Zn3Mg2S4Se (space group R3m, no. 160), (0001) biaxial strain, ε = +3% by PBE -> hole mass (harmonic mean over directions) 0.433 m_e
WSSe (space group P-3m1, no. 164), uniaxial strain ε = +2% along [11-20] by PBE+D3(BJ) -> hole mass (harmonic mean over directions) 0.709 m_e, energy relative to the unstrained cell 4.632 meV/atom, uniaxial stress, positive in tension 3.966 GPa
ZnCdTe2 (space group P-4m2, no. 115), -3% biaxial strain in (001), no Poisson relaxation by PBE -> hole mass (harmonic mean over directions) 0.170 m_e, energy relative to the unstrained cell 17.81 meV/atom, mean in-plane stress, positive in tension -2.938 GPa
Ta2O5 (space group Pmm2, no. 25), (001) biaxial strain, ε = +3.6% by PW91 -> hole mass (harmonic mean over directions) 1.940 m_e